First-principles data

1. amorphous form of InGaZnO4, O atom (bonded to 2 In and 2 Ga; 2.67 Å from the defect) at an O vacancy holding one H (charge -1; as H on metal; the missing O was bonded to 1 In, 1 Ga and 1 Zn; nearest metals In at 1.9 Å, Ga at 2.1 Å, Zn at 2.1 Å, Ga at 2.8 Å and Ga at 3.2 Å): r2SCAN meta-GGA (remark: such values missed their lab check; a learned potential made the glass; it may ionize in a larger cell; metals trap two of the electrons, and in HSE06 such forms are almost never as stable as charge +1) ¹⁷O quadrupole coupling constant (C_Q) 2.55 MHz, asymmetry η_Q of the quadrupole coupling tensor 0.61